Computed values

[GGA-PBEsol] (112̄3) Zr₃N₂ surface in R3̄c: work function = 3.7 eV
[r²SCAN] YZrB₄ in Pmmm: volume = 11 Å³/atom
[r2SCAN, against HSE06's band edges] ordered In₁.₅Ga₀.₅O₃ in R3̄, Co interstitial defect: defect's deepest level, from the nearer band edge = 1.35 eV
[the study of doping limits (r2SCAN+rVV10, against HSE06's band edges)] Bi₂SiTe₄ in R3̄m: n-type doping limit below the conduction-band bottom = 0.949 eV, p-type doping limit above the valence-band top = 1.02 eV
[r2SCAN+rVV10] La₃NI₃ in P2₁/m: volume = 31 Å³/atom
[r²SCAN] V6OsSi in Pm-3: mean energy of a set of vacancies = 3.05 eV
[r²SCAN] GeVTe₆ in C2/m: magnetic moment = 0.0 μB/atom
[r2SCAN+rVV10] CuGa3As2Te2 in P-4m2: formation energy = -0.4 eV/atom